DFT results

r²SCAN ΔSCF on r²SCAN+rVV10 geometries predicts that a surface Hf atom (bonded to 6 O, and to O of the adsorbate; 1.3 Å below the adsorbate-free surface's top heavy atom; one of 2 alike) beside intact adsorbed acetic acid on bare monoclinic HfO2(-111) (coverage 0.76 per nm²) (remark: its lab check passed, but had no case like this; at best metastable, as a reacted form is lower; less sure for a transition metal in a compound) has a XPS chemical shift of Hf 4f7/2 from the substrate component of 0.04 eV, a ΔBE_initial(Hf 4f7/2) vs. substrate peak of -0.06 eV and a final-state contribution to the Hf 4f7/2 core-level shift relative to the substrate peak of 0.10 eV.